Calculated properties

beta-CaB2H8 (space group No. 84), Zn on the B site, 12.5% Zn / BLYP / net spin magnetic moment per cell 1 μB / maximum spin magnetic moment on a single atom 0.201 μB
YLuO3 (space group P3m1) / DFT-PBE / formation energy -3.5 eV per atom
Ag$_{2}$CoSn (space group P4/nmm), (100) face, 6.1 Å film / DFT-PBEsol / surface energy 1.3 J/m^2
1T-chromium ditelluride, two-dimensional structure, 1 layer / DFT (LDA) / magnetic moment per atom 0.8 μ_B/atom
cubic SrHfO3 (space group Pm-3m) / DFT-PBEsol / theoretical band gap 3.7 eV; vs experimental value: band gap = 6.1 eV (cubic perovskite)
ordered Ge$_{0.5}$Si$_{2.5}$N$_{4}$ (space group Pm), neutral Si vacancy ($\mathrm{V_{Si}}$) (site 4 of 5), 28-atom cell / DFT-PBE / average outward displacement of the defect's nearest neighbors 0.083 Å / maximum atomic displacement in the host lattice 0.148 Å
ordered In$_{0.5}$Ga$_{0.5}$AlSe$_{3}$ (space group P1) / RPBE+D3 / energy relative to the composition-weighted average of GaAlSe$_{3}$ and InAlSe$_{3}$ in their Cc forms 2.080 meV/atom
Ta$_{3}$Hf$_{2}$MnSb$_{2}$ (space group Pm) / SevenNet-l3i5 (machine-learned potential) / K$_{0}$ 154 GPa
Ta$_{2}$NbN$_{3}$ (space group P3), neutral N vacancy ($\mathrm{V_{N}}$) (next to 2 Nb and 3 Ta), 36-atom cell, from the pure elements / DFT-PBEsol / E$_{form}$ 3.5 eV
ordered HgSe$_{0.75}$Te$_{0.25}$ (space group P3m1), substitutional Ag impurity at the Hg site ($\mathrm{Ag_{Hg}}$) (site 1 of 4), 1 in 16 / PBEsol0 / theoretical highest occupied to lowest unoccupied eigenvalue gap 0.000 eV
gallium telluride (GaTe) (space group R3m), two-dimensional structure, 1 layer / HSE06@PBE / electron affinity χ 3.5 eV
ordered In$_{0.8}$Al$_{0.2}$P$_{0.2}$As$_{0.8}$ (space group R3m), (11$\bar{2}$0) face, 4.3 Å film / PBE+D3 / ionization energy 5.2 eV